DFT results

Formula & Space group & Functional & Remark & Result \\
\hline
CaSn$_{4}$ & Imma, No. 74 & r²SCAN & - & ρλ along the worst axis 25.7 ×10⁻¹⁶ Ω m² \\
Ba$_{2}$MgFe$_{2}$B$_{2}$P$_{4}$O$_{18}$ & P-1, No. 2 & r²SCAN+U & - & 5p-projected electron count per Ba site in the occupied bands 6.0; centre of gravity of the occupied Ba 5p states with respect to the top of the valence band -12.27 eV; 3d-projected electron count per Fe site in the occupied bands 6.2; centre of gravity of the occupied Fe 3d states with respect to the top of the valence band -3.13 eV; 2p-projected electron count per B site in the occupied bands 1.1; centre of gravity of the occupied B 2p states with respect to the top of the valence band -7.92 eV \\
SmErNCl$_{3}$ & C2/m, No. 12 & HSE06 & 4f levels left out & computed energy band gap 3.1 eV \\
C₆H₆CoNO₃P & P-1 & r²SCAN+rVV10 & - & conduction-band effective mass at 17° to the b direction 1.2 mₑ; effective electron mass at 12° to the a direction 2.9 mₑ \\